Crystal, Symmetry, Theory, E_f [eV atom⁻¹]
Al₂GaN₂As, #156, PET-OMat-S (machine-learned potential), -0.5
Na₂PbO₂ (sodium lead oxide), #19, DFT (PBEsol), -1.3
PbSn4Te5, I4/mmm, DFT (PBEsol), -0.3
CHf₂O₆, #5, DFT (PBEsol), -2.6